Calculated properties

In5SnSb3Te (P1) was studied in r2SCAN+rVV10, where its C45 equals 0.0 GPa, its C46 equals 0.0 GPa and its C56 equals -0.1 GPa.
Within r²SCAN, Sc3NiSi2 (Pnma) is found to have a C11 of 193 GPa, a C12 of 70.8 GPa, a C13 of 56.7 GPa, a C22 of 175 GPa, a C23 of 82.2 GPa and a C33 of 116 GPa.
P2Te3O11 (P2_1/c) was studied in r²SCAN, where its C46 equals -7.1 GPa.
double perovskite Y2CoMnO6 was studied in r2SCAN+U, where its C46 equals 0.5 GPa.
CuAgAuZn (F-43m) was studied in r²SCAN, where its C11 equals 139 GPa, its C12 equals 132 GPa and its C44 equals 68.3 GPa.
Within r2SCAN+rVV10, Sr2AuTe (Cmcm) is found to have a C44 of 15.7 GPa, a C55 of 33.3 GPa and a C66 of 10.5 GPa.
Within r²SCAN, Ni3Sn (Pmmn) is found to have a C44 of 74.3 GPa, a C55 of 45.3 GPa and a C66 of 72.3 GPa.
Cs6GaSb3 (P21/m) was studied in r2SCAN+rVV10, where its C11 equals 25.8 GPa, its C12 equals 7.7 GPa, its C13 equals 8.2 GPa, its C22 equals 30.8 GPa, its C23 equals 10.7 GPa and its C33 equals 26.1 GPa.
Within r²SCAN, Y2CoPd (P4/mmm) is found to have a C11 of 152 GPa, a C12 of 56.0 GPa, a C13 of 51.8 GPa, a C33 of 152 GPa, a C44 of 36.5 GPa and a C66 of 42.0 GPa.
Sr2PdCuP2 (P-6m2) was studied in r²SCAN, where its C11 equals 160 GPa, its C12 equals 66.6 GPa, its C13 equals 35.0 GPa, its C33 equals 114 GPa and its C44 equals 38.1 GPa.
Li3HoSb2 (P-3m1) was studied in r²SCAN, where its C11 equals 105 GPa, its C12 equals 20.0 GPa, its C13 equals 20.6 GPa, its C33 equals 94.5 GPa, its C44 equals 38.3 GPa and its C14 equals -16.3 GPa.
SrMgCr2O8 (P-3m1) was studied in r²SCAN, where its C11 equals 124 GPa, its C12 equals 61.5 GPa, its C13 equals 43.2 GPa, its C33 equals 92.5 GPa, its C44 equals 26.0 GPa and its C14 equals 13.9 GPa.
Within r²SCAN, Zr4SiC2As (P-6m2) is found to have a C11 of 269 GPa, a C12 of 85.8 GPa, a C13 of 118 GPa, a C33 of 285 GPa and a C44 of 125 GPa.
SrYb2O4 (Pnma) was studied in r²SCAN, where its C44 equals 77.2 GPa, its C55 equals 66.4 GPa and its C66 equals 63.7 GPa.
Within r²SCAN, Tl2Ba4Cu2HgO10 (I4/mmm) is found to have a C11 of 137 GPa, a C12 of 50.9 GPa, a C13 of 48.2 GPa, a C33 of 120 GPa, a C44 of 18.5 GPa and a C66 of 46.9 GPa.
Within r²SCAN, Sm4N2S3 (C2/m) is found to have a C11 of 135 GPa, a C12 of 61.4 GPa, a C13 of 48.3 GPa, a C22 of 165 GPa, a C23 of 44.5 GPa and a C33 of 129 GPa.
Within r²SCAN, Ag2Zr3OF12 (R-3m) is found to have a C11 of 191 GPa, a C12 of 85.8 GPa, a C13 of 45.0 GPa, a C33 of 86.3 GPa, a C44 of 25.3 GPa and a C14 of -3.2 GPa.
Within r²SCAN, Ni3Rh4 (Cm) is found to have a C44 of 152 GPa, a C55 of 99.1 GPa, a C66 of 151 GPa, a C15 of -25.5 GPa, a C25 of -3.1 GPa and a C35 of 39.4 GPa.
Within r2SCAN+rVV10, C5H11KO8S (P2_1) is found to have a C46 of 1.1 GPa.
Within r²SCAN, RbAgCeF6 (P312) is found to have a C11 of 32.8 GPa, a C12 of 25.8 GPa, a C13 of 17.4 GPa, a C33 of 17.7 GPa, a C44 of 10.7 GPa and a C15 of -2.6 GPa.
Within r²SCAN, Li15Au4 (I-43d) is found to have a C11 of 43.6 GPa, a C12 of 22.6 GPa and a C44 of 15.7 GPa.
Within r²SCAN, Bi2Te2O5(TeO3)2 (P21/c) is found to have a C46 of 4.8 GPa.
CaPd6In5 (Cmmm) was studied in r²SCAN, where its C44 equals 53.3 GPa, its C55 equals 49.0 GPa and its C66 equals 18.8 GPa.
ScHf3C2S2 (P3m1) was studied in r²SCAN, where its C11 equals 330 GPa, its C12 equals 83.0 GPa, its C13 equals 90.2 GPa, its C33 equals 333 GPa, its C44 equals 134 GPa and its C14 equals 2.7 GPa.